Computed values

| compound | space group | functional | result |
|---|---|---|---|
| V3(PO4)4 | P21/c | r2SCAN+U | energy separation between the spin-up and spin-down valence band maxima 1.18 eV; fully spin-polarised energy range at the bottom of the conduction band 0.86 eV |
| orthorhombic MnPtCr2O8 | Cmmm | r2SCAN+U | absorption cross section per particle volume (C_abs/V) for a small sphere immersed in water, 400 to 700 nm 6.2 μm²/μm³; absorption cross section per particle volume (C_abs/V) for a small sphere immersed in water, 700 to 1350 nm 9.1 μm²/μm³ |
| orthorhombic ScAu2Si | Cmcm | r2SCAN | formation energy per atom -0.60 eV atom⁻¹ |
| Cs2Mn(SO4)2·6H2O | P21/c | r2SCAN+U | Cs 5p orbital occupancy per atom 6.0; mean energy of the filled cesium 5p states measured from the valence band edge -7.02 eV; Mn 3d orbital occupancy per atom 5.2; mean energy of the filled manganese 3d states measured from the valence band edge -1.86 eV; H 1s orbital occupancy per atom 0.4; mean energy of the filled hydrogen 1s states measured from the valence band edge -8.17 eV |
| YZr2Co2 | I4/mmm | r2SCAN | formation energy per atom -0.10 eV atom⁻¹ |
| rhombohedral La6RuPdPt2 | R3 | r2SCAN | width of the hyperbolic region 0.00 eV; average imaginary part of the interband relative permittivity (800–2500 nm) 36 |
| CsSbO2 | C2/c | r2SCAN | first-order pressure coefficient of the electronic gap 61.1 meV/GPa; calculated band gap volume deformation potential -1.20 eV; calculated hydrostatic deformation potential of the lowest direct gap (dE/d ln V) -0.96 eV; K 19.6 GPa |
| Cd3NpO6 | R-3 | r2SCAN | absolute local spin moment on Np including SOC 0.96 μB |